Within LDA, I$_6$Pb$_5$S$_2$ in C2/m is found to have a formation energy per atom of -0.6 eV per atom.
Co$_3$V in P6$_3$/mmc was studied in RPBE, where its formation energy per atom equals -0.1 eV per atom.
Within PBE+U, huebnerite MnO$_4$W is found to have a formation energy per atom of -2.2 eV per atom. As measured, MnO4W (P2/c) has a formation enthalpy of -2.254 eV/atom (monoclinic, 298 K).
zinc-blende ClCu in F$\bar{4}$3m was studied in vdW-DF3-opt2, where its formation energy per atom equals -0.5 eV per atom. Measurements on it find a formation enthalpy of -137.2 kJ/mol (nantokite, 298 K).
spinel Co$_2$O$_4$Zn was studied in r²SCAN+D4, where its formation energy per atom equals -1.5 eV per atom.
Ni2TiAl in Fm-3m was studied in PBE+D3, where its formation energy per atom equals -0.7 eV per atom.
Cd$_4$I$_3$P$_2$ in Pbca was studied in rVV10, where its formation energy per atom equals -0.3 eV per atom.
Within BEEF-vdW, Ir$_3$La in R$\bar{3}$m is found to have a formation energy per atom of -0.5 eV per atom.
Within r²SCAN, corrected for spin-orbit coupling, Th3P4-type La$_3$Te$_4$ is found to have a formation energy per atom of -1.8 eV per atom.
CaC2-type C$_2$Lu was studied in HSE06, where its formation energy per atom equals -0.2 eV per atom. Experimentally, C2Lu (I4/mmm) has a formation enthalpy of -117 kJ/mol (298 K).
PbSe$_2$Ta in P$\bar{6}$m2 was studied in optB86b-vdW, where its formation energy per atom equals -0.7 eV per atom.
Within r²SCAN+rVV10, cubic RbBH4 in F-43m is found to have a formation energy per atom of -0.5 eV per atom. Experiment gives RbBH4 (face-centred cubic, Fm-3m) a formation enthalpy of -59 kcal/mol (298 K).
chalcopyrite ZnGeAs2 in I-42d was studied in PBE, where its formation energy per atom equals -0.2 eV per atom. Experiment gives it a formation enthalpy of -73.2 kJ/mol.
Within B3LYP, ThCr2Si2-type As$_2$BaPd$_2$ in I4/mmm is found to have a formation energy per atom of -0.8 eV per atom.
Within PBE, scheelite-type O$_4$SrW is found to have a formation energy per atom of -2.7 eV per atom. In experiments on O4SrW (I41/a), the formation enthalpy is -393 kcal/mol (298 K).
β-AlF$_6$K$_3$ was studied in LDA, where its formation energy per atom equals -3.4 eV per atom. Measurements on AlF6K3 (I41/a) find a formation enthalpy of -3358.1 kJ/mol.